Computed values

a single Mo adatom on Cu(111) with Pd in a quarter of its top layer by transition-state theory on r2SCAN+rVV10 (remark: not checked against measurements; the added element's arrangement is assumed) → hopping rate per path in the easiest direction at 25 °C 9.2e+09 s⁻¹, hopping rate per path in the easiest direction at 100 °C 2.4e+10 s⁻¹